When a lithium interstitial (Li_{i}) in Ga41Mo8 (space group R-3, No. 148) is calculated with DFT (r2SCAN) (remark: with one Ga atom pushed out of its site), the voltage for one added Li atom is 0.28 V and the volume that one added Li atom takes up is 18.1 Å³.